Calculations on Y replacing Zr next to Ca replacing Zr (YZr–CaZr) in monoclinic ZrO2 (P21/c) with HSE06 (remark: shallow levels aren't counted) yield a lowest stable charge of -3 e. With HSE06, we obtain for Y replacing Hf next to Lu replacing Hf (YHf–LuHf) in monoclinic HfO2 (P21/c) (remark: shallow levels aren't counted) a lowest stable charge of -2 e.